Calculated properties

PbCdTeO6 (0001) surface (#149) by band alignment in G0W0 (on r2SCAN's bands) => IP (G0W0) 8.92 eV, G0W0 electron affinity of the most stable surface 6.48 eV
Sn(SeO4)F2 (001) surface (#85) by band alignment in G0W0 (on r2SCAN's bands) => IP (G0W0) 12.40 eV, G0W0 electron affinity of the most stable surface 5.33 eV
Ga2Al2Si11C11O6 (0001) surface (#156) by band alignment in G0W0 (on r2SCAN's bands) => IP (G0W0) 8.37 eV, G0W0 electron affinity of the most stable surface 5.43 eV
Cs6Rb8Si4Te3F24 (0001) surface (#166) by G0W0@r2SCAN, with the vacuum from r2SCAN (remark: about 0.6 eV more on a face of like energy) => IP (G0W0) 4.23 eV, electron affinity from one-shot GW 0.02 eV